DFT results

formula & symmetry & method & bulk elastic modulus [GPa] \\
\hline
NiAgBi2 & P-3m1 & DFT-PBEsol & 84 \\